DFT results

Ta4AlSi (space group I422) by PET-OMat-S (machine-learned potential) => V/N 17 Å3/atom